First-principles data

compound & space group & theory & small-sphere absorption in water over the 400–700 nm range [μm²/μm³] & small-sphere absorption in water over the 700–1350 nm range [μm²/μm³] \\
\hline
Zr2Ni14Si3 & #166 & r2SCAN & 16 & 3.6 \\